formula	system	method	remark	result
amorphous In-Zn oxide (In:Zn = 5:1)	O atom (bonded to 2 In and 1 Zn at 1.93 to 2.13 Å), defect-free, quenched sample 5	HSE06 on r2SCAN geometries	such values missed their lab check; a learned potential made the glass	quadrupole coupling C_Q of ¹⁷O 5.49 MHz
amorphous In-Zn oxide (In:Zn = 1:1)	O atom (bonded to 2 In and 2 Zn; 2.93 Å from the defect) at interstitial H (charge +1; as a hydroxyl; nearest metals Zn at 2.3 Å, Zn at 2.3 Å, Zn at 2.6 Å, In at 2.6 Å and In at 2.8 Å)	DFT-r2SCAN	such values missed their lab check; a learned potential made the glass	quadrupole coupling C_Q of ¹⁷O 2.72 MHz; field-gradient asymmetry η 0.80
amorphous oxide with a metal composition of In:Ga:Zn = 3:2:1	O atom (bonded to 4 In at 2.09 to 2.25 Å), sample 6, generated by quenching, no defect introduced	HSE06 on r2SCAN geometries	such values missed their lab check; a learned potential made the glass	quadrupole coupling C_Q of ¹⁷O -1.65 MHz
amorphous oxide with a metal composition of In:Ga:Zn = 3:1:1	O atom (bonded to 2 In and 2 Zn; 3.91 Å from the defect) at an O vacancy with one H 2.9 Å away (charge -1; as H on metal; the missing O was bonded to 2 In, 1 Ga and 1 Zn; the metals nearest to the vacant site are In at 1.4 Å, Ga at 1.7 Å, In at 2.5 Å, Zn at 2.5 Å and In at 3.6 Å)	HSE06 on r2SCAN geometries	such values missed their lab check; a learned potential made the glass; metals trap two of the electrons, and in HSE06 such forms are almost never as stable as charge +1	quadrupole coupling C_Q of ¹⁷O 1.24 MHz
amorphous oxide with a metal composition of In:Ga:Zn = 2:1:2	O atom (bonded to 1 In, 1 Ga and 2 Zn; 3.66 Å from the defect) at an O vacancy with one H 2.2 Å away (charge -1; as H on metal; the missing O was bonded to 2 In and 1 Zn; the metals nearest to the vacant site are Zn at 1.7 Å, In at 2.0 Å, In at 2.4 Å, Zn at 2.9 Å and Ga at 3.5 Å)	HSE06 on r2SCAN geometries	such values missed their lab check; a learned potential made the glass; metals trap two of the electrons, and in HSE06 such forms are almost never as stable as charge +1	quadrupole coupling C_Q of ¹⁷O -1.53 MHz
amorphous oxide with a metal composition of In:Ga:Zn = 1:1:2	O atom (bonded to 2 In and 2 Ga; 3.94 Å from the defect) at an O vacancy with one H 2.1 Å away (charge -1; as H on metal; the missing O was bonded to 1 Ga and 3 Zn; the metals nearest to the vacant site are Ga at 1.5 Å, Zn at 1.7 Å, Zn at 1.8 Å, Zn at 2.0 Å and Zn at 3.3 Å)	LAK on r2SCAN geometries	such values missed their lab check; a learned potential made the glass; it may ionize in a larger cell; metals trap two of the electrons, and in HSE06 such forms are almost never as stable as charge +1; the sign means little, as η is near 1	quadrupole coupling C_Q of ¹⁷O 2.79 MHz
am-In₂O₃	O atom (bonded to 4 In; 3.27 Å from the defect) at an O vacancy (charge 0; the missing O was bonded to 4 In; nearest metals In at 1.9 Å, In at 2.1 Å, In at 2.3 Å, In at 2.8 Å and In at 3.9 Å)	LAK on r2SCAN geometries	such values missed their lab check; a learned potential made the glass; the structure isn't a minimum in HSE06; it may ionize in a larger cell	quadrupole coupling C_Q of ¹⁷O -2.29 MHz
amorphous gallium zinc oxide with an atomic Ga:Zn ratio of 5:1	O atom (bonded to 1 Ga and 2 Zn at 1.89 to 1.95 Å), sample 3, generated by quenching, no defect introduced	DFT-r2SCAN	such values missed their lab check; a learned potential made the glass	quadrupole coupling C_Q of ¹⁷O 3.34 MHz; field-gradient asymmetry η 0.73